[PBEsol+DMFT] Ni7Co (R-3m): long-time d-shell moment in the paramagnet (maximum over sites) = 1.565 μ_B, instantaneous d-shell moment (maximum over sites) = 1.839 μ_B